DFT results

- NiTh6Cl15 in Im-3m: HSE06 hybrid DFT computed Eg (direct) 0.54 eV
- Pd5AuBi2 in Pmma: r2SCAN meta-GGA DOS at the Fermi level 0.37 per eV per atom
- Bi₂Pt₃Se₂ in No. 199: r2SCAN meta-GGA average volume per atom 22.8 A^3/atom
- TiNb4Te8 in P63/mmc: r²SCAN+rVV10 average volume per atom 25.6 A^3/atom